DFT results

[HSE06] wurtzite GaN [P63mc], interstitial Sn, in the lowest form on its migration path (remark: a rival form or path lies close; not checked against measurements): min eig(P_ij), elastic dipole tensor, q = +2, E_F − E_VBM = 0 (positive for expansion) = 29.9 eV, intermediate principal component of the defect elastic dipole in charge state +2, Fermi energy at the valence-band maximum, positive for a defect that expands the host = 31.3 eV, largest principal value of the elastic dipole tensor in charge state +2 with the Fermi level at the VBM (positive for lattice expansion) = 37.4 eV
[DD-r²SCAN] monoclinic hafnium oxide [P21/c, monoclinic], Sn on the Hf site, global-minimum configuration found for each charge state (remark: the supercell may bias an open shell's anisotropy; not checked against measurements): min eig(P_ij), elastic dipole tensor, q = +1, E_F − E_VBM = 0 (positive for expansion) = -2.4 eV, intermediate principal component of the defect elastic dipole in charge state +1, Fermi energy at the valence-band maximum, positive for a defect that expands the host = 1.8 eV, largest principal value of the elastic dipole tensor in charge state +1 with the Fermi level at the VBM (positive for lattice expansion) = 2.8 eV
[r²SCAN] BN [F-43m], Cu on B's site, in its lowest form at each charge (remark: not checked against measurements): lowest principal elastic dipole moment at charge 0 (positive sign: defect expands the lattice) = 17.5 eV, intermediate eigenvalue of the elastic dipole tensor in charge state 0 (positive for lattice expansion) = 18.2 eV, highest principal component of the elastic dipole tensor, P_max (charge state 0, positive for expansion of the host) = 28.5 eV
[r²SCAN] m-zirconia, Cu in an interstitial position, most stable configuration on the diffusion path (remark: not checked against measurements): min eig(P_ij), elastic dipole tensor, q = +1, E_F − E_VBM = 0 (positive for expansion) = 3.5 eV, intermediate principal component of the defect elastic dipole in charge state +1, Fermi energy at the valence-band maximum, positive for a defect that expands the host = 6.5 eV, largest principal value of the elastic dipole tensor in charge state +1 with the Fermi level at the VBM (positive for lattice expansion) = 12.9 eV
[HSE06] wurtzite AlN [P63mc], P on N's site, in its lowest form at each charge (remark: not checked against measurements): min eig(P_ij), elastic dipole tensor, q = +2, E_F − E_VBM = 0 (positive for expansion) = 3.9 eV, intermediate principal component of the defect elastic dipole in charge state +2, Fermi energy at the valence-band maximum, positive for a defect that expands the host = 17.7 eV, largest principal value of the elastic dipole tensor in charge state +2 with the Fermi level at the VBM (positive for lattice expansion) = 31.9 eV
[r²SCAN] C [Fd-3m], Ge on C's site next to O on C's site, in its lowest form at each charge: lowest principal elastic dipole moment at charge 0 (positive sign: defect expands the lattice) = 10.3 eV, intermediate eigenvalue of the elastic dipole tensor in charge state 0 (positive for lattice expansion) = 32.8 eV, highest principal component of the elastic dipole tensor, P_max (charge state 0, positive for expansion of the host) = 64.0 eV
[HSE06] 4H-silicon carbide, B on the C site complexed with the C vacancy, global-minimum configuration found for each charge state (remark: not checked against measurements): lowest principal elastic dipole moment at charge 0 (positive sign: defect expands the lattice) = -3.2 eV, intermediate eigenvalue of the elastic dipole tensor in charge state 0 (positive for lattice expansion) = 2.5 eV, highest principal component of the elastic dipole tensor, P_max (charge state 0, positive for expansion of the host) = 14.8 eV
[r²SCAN] B1 magnesium oxide, Cl in an interstitial position, most stable configuration on the diffusion path (remark: not checked against measurements): min eig(P_ij), elastic dipole tensor, q = +1, E_F − E_VBM = 0 (positive for expansion) = 23.7 eV, intermediate principal component of the defect elastic dipole in charge state +1, Fermi energy at the valence-band maximum, positive for a defect that expands the host = 25.8 eV, largest principal value of the elastic dipole tensor in charge state +1 with the Fermi level at the VBM (positive for lattice expansion) = 37.2 eV
[DD-r²SCAN] alpha-alumina, Ni on the Al site, global-minimum configuration found for each charge state (remark: the supercell may bias an open shell's anisotropy; not checked against measurements): lowest principal elastic dipole moment at charge 0 (positive sign: defect expands the lattice) = -0.3 eV, intermediate eigenvalue of the elastic dipole tensor in charge state 0 (positive for lattice expansion) = 0.0 eV, highest principal component of the elastic dipole tensor, P_max (charge state 0, positive for expansion of the host) = 6.6 eV
[HSE06] beta-gallium oxide [C2/m, monoclinic], Pt in an interstitial position, most stable configuration on the diffusion path (remark: a rival form or path lies close; not checked against measurements): min eig(P_ij), elastic dipole tensor, q = +2, E_F − E_VBM = 0 (positive for expansion) = 10.3 eV, intermediate principal component of the defect elastic dipole in charge state +2, Fermi energy at the valence-band maximum, positive for a defect that expands the host = 22.4 eV, largest principal value of the elastic dipole tensor in charge state +2 with the Fermi level at the VBM (positive for lattice expansion) = 31.7 eV
[HSE06] c-silicon, substitutional Zn complexed with Li in an interstitial position, global-minimum configuration found for each charge state: min eig(P_ij), elastic dipole tensor, q = -1, E_F − E_VBM = 0 (positive for expansion) = 4.1 eV, intermediate principal component of the defect elastic dipole in charge state -1, Fermi energy at the valence-band maximum, positive for a defect that expands the host = 4.1 eV, largest principal value of the elastic dipole tensor in charge state -1 with the Fermi level at the VBM (positive for lattice expansion) = 5.6 eV
[DD-r²SCAN] beta-silicon nitride, Sb on the N site, global-minimum configuration found for each charge state (remark: not checked against measurements): min eig(P_ij), elastic dipole tensor, q = -2, E_F − E_VBM = 0 (positive for expansion) = 8.0 eV, intermediate principal component of the defect elastic dipole in charge state -2, Fermi energy at the valence-band maximum, positive for a defect that expands the host = 28.7 eV, largest principal value of the elastic dipole tensor in charge state -2 with the Fermi level at the VBM (positive for lattice expansion) = 38.8 eV
[HSE06] wurtzite ZnO [P63mc], vacancy of O, in its lowest form at each charge (remark: not checked against measurements): lowest principal elastic dipole moment at charge 0 (positive sign: defect expands the lattice) = -7.2 eV, intermediate eigenvalue of the elastic dipole tensor in charge state 0 (positive for lattice expansion) = -7.2 eV, highest principal component of the elastic dipole tensor, P_max (charge state 0, positive for expansion of the host) = -6.8 eV
[HSE06] α-quartz silica [P3221, trigonal], F on the O site complexed with the Si vacancy, global-minimum configuration found for each charge state (remark: not checked against measurements): min eig(P_ij), elastic dipole tensor, q = +1, E_F − E_VBM = 0 (positive for expansion) = -12.5 eV, intermediate principal component of the defect elastic dipole in charge state +1, Fermi energy at the valence-band maximum, positive for a defect that expands the host = 0.8 eV, largest principal value of the elastic dipole tensor in charge state +1 with the Fermi level at the VBM (positive for lattice expansion) = 5.2 eV
[r²SCAN] face-centered cubic rhodium, Mn–vacancy pair, most stable configuration on the diffusion path (remark: a rival form or path lies close; the same calculation in PBEsol missed its lab check): minimum principal component of the elastic dipole tensor (positive = expansive) = -8.3 eV, middle principal value of the elastic dipole tensor P_ij (positive = expands the crystal) = -8.3 eV, maximum eigenvalue of the elastic dipole tensor P_ij (positive = expansive) = -7.8 eV
[HSE06] HfZrO4 [Pc], Si on Hf's site next to interstitial O, an ordered alloy, in its lowest form at each charge (remark: not checked against measurements): min eig(P_ij), elastic dipole tensor, q = -2, E_F − E_VBM = 0 (positive for expansion) = -1.4 eV, intermediate principal component of the defect elastic dipole in charge state -2, Fermi energy at the valence-band maximum, positive for a defect that expands the host = 6.1 eV, largest principal value of the elastic dipole tensor in charge state -2 with the Fermi level at the VBM (positive for lattice expansion) = 26.3 eV